Simulation summary

Formula & Case & Functional & Remark & Nuclear quadrupole coupling constant C_Q of ¹⁷O [MHz] \\
\hline
InGaZnO$_{4}$ (amorphous, low density, 4.75 g/cm³) & O atom (bonded to 1 In and 2 Ga; 3.45 Å from the defect) at interstitial H (charge -1; as H on metal; nearest metals Ga at 1.7 Å, Zn at 1.8 Å, Ga at 3.1 Å, In at 3.4 Å and In at 3.5 Å) & LAK on r2SCAN geometries & such values missed their lab check; a learned potential made the glass; usually not the lowest form at this charge & 4.42 \\